First-principles data

InAl2Sb3 (Cc), missing Sb atom (V(Sb)), on the 4a site, fractional coordinates 0.13, 0.09, 0.39 by DD-RSH-CAM (remark: further charges may be stable) → ε(+1/-1) − E_v 0.52 eV, E_c − ε(+1/-1) 1.14 eV, ε(-1/-3) − E_v 1.29 eV, E_c − ε(-1/-3) 0.38 eV
3R-MoSeS, missing S atom (V(S)) by HSE06 → ε(-1/-2) − E_v 1.23 eV, E_c − ε(-1/-2) 0.14 eV
Sb2Te2S (R-3m), Te on Sb's site by HSE06 (remark: further charges may be stable) → ε(+1/-1) − E_v 0.34 eV, E_c − ε(+1/-1) 0.11 eV
monoclinic GeP, S at the P position (S(P)), crystallographic site 4i, (x, y, z) = (0.04, 0, 0.33) by HSE06 (remark: further charges may be stable) → ε(+1/-1) − E_v 0.81 eV, E_c − ε(+1/-1) 0.30 eV
Ba3(AsO4)2 (R-3m), Gd at the Ba position (Gd(Ba)), on the 3a site, fractional coordinates 0, 0, 0 by r2SCAN with HSE06 band edges (remark: 4f levels left out) → ε(+1/-1) − E_v 4.34 eV
SrAs2O6 (P-31m), Mo at the As position (Mo(As)) by DD-RSH-CAM → ε(0/-1) − E_v 5.53 eV, E_c − ε(0/-1) 2.07 eV
orthorhombic YF3, Ti at the Y position (Ti(Y)) by r2SCAN with HSE06 band edges (remark: further charges may be stable) → ε(-1/-3) − E_v 9.79 eV, E_c − ε(-1/-3) 0.47 eV
Hf2Pd2AlSb (I-42d), H in an interstitial position (H(i)) by HSE06 (remark: further charges may be stable) → ε(+1/-1) − E_v 0.61 eV, E_c − ε(+1/-1) 0.08 eV
half-Heusler YNiSb, C at the Sb position (C(Sb)) by HSE06 → ε(0/-1) − E_v 0.02 eV, E_c − ε(0/-1) 0.42 eV
half-Heusler ScPtSb, missing Sb atom (V(Sb)) by HSE06 (remark: further charges may be stable) → ε(0/-1) − E_v 0.36 eV, E_c − ε(0/-1) 0.58 eV, ε(-1/-2) − E_v 0.49 eV, E_c − ε(-1/-2) 0.45 eV
β-AgVO3 (Cm), C at the O position (C(O)), on the 2a site, fractional coordinates 0.43, 0, 0.85 by DD-RSH-CAM → ε(+4/+3) − E_v 0.35 eV
trigonal Te (P3121), I on Te's site by HSE06 (remark: further charges may be stable) → ε(+1/0) − E_v 0.60 eV, E_c − ε(+1/0) 0.00 eV
BaGaSnH (P3m1), missing H atom (V(H)) by DD-RSH-CAM → ε(+1/0) − E_v 0.29 eV, E_c − ε(+1/0) 0.53 eV, ε(0/-1) − E_v 0.46 eV, E_c − ε(0/-1) 0.35 eV
K3Sm(PO4)2 (P2_1/m), missing Sm atom (V(Sm)) by HSE06 (remark: By its imaginary polar vibration the perfect crystal would distort at 0 K, and these numbers are for the undistorted form; 4f levels left out) → ε(-1/-2) − E_v 0.83 eV, E_c − ε(-1/-2) 6.01 eV
C (Fd-3m), As on C's site next to P on C's site by r²SCAN (remark: As_C–P_C(0) is lower with its parts further apart) → ε(+1/0) − E_v 3.15 eV
rhombohedral LaAlO3, H in an interstitial position adjacent to a missing Al atom (H(i)–V(Al)) by PBE0 (remark: a level of v_Al–H_i may be missing; at or just beyond a band edge in HSE06) → ε(-2/-4) − E_v 5.88 eV, E_c − ε(-2/-4) 0.32 eV
4H-SiC (P6_3mc), B at the C position adjacent to Al at the Si position (B(C)–Al(Si)) by r²SCAN → ε(+4/0) − E_v -0.37 eV, ε(0/-1) − E_v 0.56 eV, ε(-1/-2) − E_v 1.56 eV
Y2ScN3 (P-3m1), interstitial N by HSE06 → ε(+2/+1) − E_v 0.18 eV, E_c − ε(+2/+1) 0.81 eV, ε(+1/0) − E_v 0.74 eV, E_c − ε(+1/0) 0.26 eV, ε(0/-1) − E_v 0.80 eV, E_c − ε(0/-1) 0.19 eV
Sb2AsS2 (C2/m), missing S atom (V(S)), crystallographic site 4i, (x, y, z) = (0.4, 0, 0.07) by HSE06 (remark: further charges may be stable) → ε(+2/0) − E_v 0.01 eV, E_c − ε(+2/0) 0.63 eV
n = 2 Ruddlesden–Popper Sr3Ti2O7, missing Ti atom (V(Ti)) by r2SCAN with HSE06 band edges → ε(0/-4) − E_v 1.25 eV, E_c − ε(0/-4) 2.19 eV
ZrSi2O6 (C2/c), Nb at the Zr position (Nb(Zr)) by r2SCAN with HSE06 band edges → ε(+1/0) − E_v 4.19 eV, E_c − ε(+1/0) 2.59 eV, ε(0/-1) − E_v 5.59 eV, E_c − ε(0/-1) 1.20 eV, ε(-1/-2) − E_v 6.35 eV, E_c − ε(-1/-2) 0.44 eV
BaSiN2 (Cmce), interstitial N by r2SCAN with HSE06 band edges → ε(-1/-3) − E_v 3.04 eV, E_c − ε(-1/-3) 1.08 eV
KNb3O8 (Cmcm), missing O atom (V(O)), on the 8f position with (x, y, z) = (0, 0.3, 0.59) by r2SCAN with HSE06 band edges (remark: further charges may be stable) → ε(+2/+1) − E_v 3.88 eV, E_c − ε(+2/+1) 0.24 eV, ε(+1/0) − E_v 3.92 eV, E_c − ε(+1/0) 0.20 eV
YSc3O6 (Ia-3), N on O's site by r2SCAN with HSE06 band edges (remark: further charges may be stable) → ε(+3/+2) − E_v 0.50 eV